compound & symmetry & case & method & on-site force constant (stiffest axis, with all other atoms held) [eV/Å²] & on-site force constant (middle axis, with all other atoms held) [eV/Å²] & on-site force constant (softest axis, with all other atoms held) [eV/Å²] \\
\hline
wurtzite GaN & P63mc & As on N's site next to Be on Ga's site, charge 0, Cs symmetry, atom: the defect's Be, with 3 N and 1 As as neighbours & DFT-r2SCAN & 12.0 & 11.6 & 10.8 \\